Crystal  Space group  Method  Remark  Result
CsYSe2  R-3m, no. 166  r²SCAN  no self-trapped carrier was found  self-trapping energy of the hole polaron 0.00 eV
NaTlS3  Cmc21, no. 36  r2SCAN+rVV10  -  self-trapping energy of the hole polaron 0.17 eV; hole polaron level above the VBM 0.57 eV
Ag(C4H6N2S)(NO3)  P21/c, no. 14  r2SCAN+rVV10  -  self-trapping energy of the hole polaron 0.81 eV; hole polaron level above the VBM 1.75 eV
Ag2Al2Te3S  C2, no. 5  r2SCAN+rVV10  no self-trapped carrier was found  self-trapping energy of the hole polaron 0.00 eV
CdZn7Se8  F-43m, no. 216  r²SCAN  no self-trapped carrier was found  self-trapping energy of the hole polaron 0.00 eV
AlS  Pnnm, no. 58  r²SCAN  no self-trapped carrier was found  self-trapping energy of the hole polaron 0.00 eV
Tl2Hg3Te4  C2/c, no. 15  r2SCAN+rVV10  no self-trapped carrier was found  self-trapping energy of the hole polaron 0.00 eV
BaInAlSe4  P4/nbm, no. 125  r2SCAN+rVV10  no self-trapped carrier was found  self-trapping energy of the hole polaron 0.00 eV
AgGa5Se4S4  P-4, no. 81  r²SCAN  -  self-trapping energy of the hole polaron 0.15 eV; hole polaron level above the VBM 0.38 eV
RbAgHfTe3  P21/m, no. 11  r2SCAN+rVV10  no self-trapped carrier was found  self-trapping energy of the hole polaron 0.00 eV
Tl2TiO3  Pnma  r²SCAN  no self-trapped carrier was found  self-trapping energy of the hole polaron 0.00 eV
Cu2MgSiSe3S  Cm, no. 8  r²SCAN  no self-trapped carrier was found  self-trapping energy of the hole polaron 0.00 eV
chalcopyrite AgAlSe2  I-42d  r²SCAN  no self-trapped carrier was found  self-trapping energy of the hole polaron 0.00 eV
Mg2V2O7  C2/c, no. 15  r2SCAN+rVV10  -  self-trapping energy of the hole polaron 0.59 eV; hole polaron level above the VBM 1.53 eV
NaWO2(AsO4)  Pna21, no. 33  r²SCAN  -  self-trapping energy of the hole polaron 0.861 eV; hole polaron level above the VBM 2.23 eV
CuMgInTe3  Cm, no. 8  r²SCAN  no self-trapped carrier was found  self-trapping energy of the hole polaron 0.00 eV
BaMg2O3  Immm, no. 71  r²SCAN  -  self-trapping energy of the hole polaron 0.39 eV; hole polaron level above the VBM 1.49 eV; depth of the small hole polaron state localised on oxygen 1.49 eV
Sr2H3I  P-3m1, no. 164  r²SCAN  no self-trapped carrier was found  self-trapping energy of the hole polaron 0.00 eV
Sr3SiO5  P4/ncc, no. 130  r²SCAN  -  self-trapping energy of the hole polaron 0.78 eV; hole polaron level above the VBM 1.89 eV; depth of the small hole polaron state localised on oxygen 1.89 eV
Ag2AlBS4  I-4, no. 82  r2SCAN+rVV10  no self-trapped carrier was found  self-trapping energy of the hole polaron 0.00 eV
CdZn4O5  I-4m2, no. 119  r²SCAN  no self-trapped carrier was found  self-trapping energy of the hole polaron 0.00 eV
Bi2GeO5  Cmc21, no. 36  r²SCAN  -  self-trapping energy of the hole polaron 0.383 eV; hole polaron level above the VBM 1.18 eV
Aurivillius-phase SrBi2Ta2O9  Cmc21, no. 36  r²SCAN  -  self-trapping energy of the hole polaron 0.61 eV; hole polaron level above the VBM 1.80 eV
MgZn2Se3  Cc, no. 9  r²SCAN  no self-trapped carrier was found  self-trapping energy of the hole polaron 0.00 eV
MgZn7O8  P3m1, no. 156  r²SCAN  no self-trapped carrier was found  self-trapping energy of the hole polaron 0.00 eV
CuBe2GaS4  I-4, no. 82  r²SCAN  no self-trapped carrier was found  self-trapping energy of the hole polaron 0.00 eV
Au2WO4  P-1, no. 2  r2SCAN+rVV10  no self-trapped carrier was found  self-trapping energy of the hole polaron 0.00 eV
MgCdS2  Pmc21  r2SCAN+rVV10  no self-trapped carrier was found  self-trapping energy of the hole polaron 0.00 eV
CsCu3O2  P-3m1  r2SCAN+rVV10  no self-trapped carrier was found  self-trapping energy of the hole polaron 0.00 eV
NdGaTe2  R-3m  r²SCAN  no self-trapped carrier was found  self-trapping energy of the hole polaron 0.00 eV
Ga4SnS4  Pa-3, no. 205  r²SCAN  no self-trapped carrier was found  self-trapping energy of the hole polaron 0.00 eV
Zn4SeS3  R3m, no. 160  r²SCAN  no self-trapped carrier was found  self-trapping energy of the hole polaron 0.00 eV